Simulation summary

[r2SCAN] Ca2Rh12Ge7 (P-6, hexagonal): volume = 15.6 Å³ per atom
[r2SCAN] MgHf4InN2 (P-6m2, hexagonal): unscreened plasma energy of free electrons = 3.12 eV, least unscreened plasma energy over polarisations = 2.89 eV, lowest plasmon = 14.46 eV, sunlight absorbed by an opaque piece = 45 %, daylight through a 10 nm film = 25 %, width of hyperbolic range = 0.00 eV
[r2SCAN] Ba3LaNb2O9 (P-3m1): shear modulus = 61.3 GPa, Young's modulus = 159 GPa, Poisson ratio = 0.29, density = 6.25 g/cm³, hydrostatic bulk modulus = 126 GPa, universal anisotropy index = 0.68
[r2SCAN] Au5Ge (C2, monoclinic): nearest neighbours (Au–Ge) = 2.81 Å, nearest neighbours (Au–Au) = 2.88 Å
[r2SCAN] La2Rh2Ag (Immm): field gradient Vzz (La) = 6.66 ×10²¹ V/m², field gradient's asymmetry (La) = 0.65, quadrupole coupling size (La) = 33.1 MHz, highest NQR line (La) = 6.78 MHz, field gradient Vzz (Rh) = 14.4 ×10²¹ V/m², field gradient's asymmetry (Rh) = 0.30
[r2SCAN] Au5Zn2 (C2/c, monoclinic): permittivity at 633 nm (ε1) = -20, permittivity at 633 nm (ε2) = 8.0
[r2SCAN] Ti2ReZn (P4/mmm): electrons per atom (filled shells, Ti 3d) = 3.0, band centre from the Fermi level (filled shells, Ti 3d) = -1.86 eV, electrons per atom (filled shells, Re 5d) = 6.2, band centre from the Fermi level (filled shells, Re 5d) = -2.37 eV, electrons per atom (filled shells, Zn 3d) = 9.9, band centre from the Fermi level (filled shells, Zn 3d) = -7.15 eV
[r2SCAN] MnPd14Al (P4/mmm, tetragonal): electrons per atom (filled shells, Mn 3d) = 5.4, band centre from the Fermi level (filled shells, Mn 3d) = -2.93 eV, electrons per atom (filled shells, Pd 4d) = 9.3, band centre from the Fermi level (filled shells, Pd 4d) = -2.60 eV, electrons per atom (filled shells, Al 3p) = 2.0, band centre from the Fermi level (filled shells, Al 3p) = -3.94 eV
[r2SCAN+rVV10 shifted to the HSE06 gap] Rb3K2InCl6 (C2/m, monoclinic): onset of direct absorption at 1 per μm = 4.38 eV, computed onset above band gap = 0.13 eV, onset of direct absorption at 10 per μm = 4.73 eV, direct absorption at 589 nm = 0.00 per μm, efficiency of an ideal solar cell 0.5 μm thick by direct absorption = 0.0 %
[r2SCAN] Ga3O3(AsO4) (R3m): mean Bader charge (Ga) = 2.03 e, mean Bader charge (As) = 2.92 e, mean Bader charge (O) = -1.29 e
[r2SCAN] Hf2V3Ir (R-3m, rhombohedral): permittivity at 633 nm (ε1) = -7.5, permittivity at 633 nm (ε2) = 36
[r2SCAN+U] Li2CuCdF6 (C2/c, monoclinic): mean Bader charge (Li) = 0.91 e, mean Bader charge (Cu) = 1.44 e, mean Bader charge (Cd) = 1.50 e, mean Bader charge (F) = -0.80 e
[r2SCAN] Ca3BiRu4O14 (R-3m, rhombohedral): nearest neighbours (Ru–O) = 1.94 Å, nearest neighbours (Bi–O) = 2.16 Å, nearest neighbours (Ca–O) = 2.22 Å
[r2SCAN+U] CaAgCu2Cl6 (P-1): volume = 23.9 Å³ per atom
[r2SCAN] Sr3Zn2Ga4 (P-6m2, hexagonal): mean Bader basin volume (Sr) = 21.1 Å³, mean Bader basin volume (Zn) = 26.2 Å³, mean Bader basin volume (Ga) = 28.8 Å³
[r2SCAN] AgAu2Zn2 (P4/mbm, tetragonal): resistivity times mean free path along worst axis = 13.9 ×10⁻¹⁶ Ω m²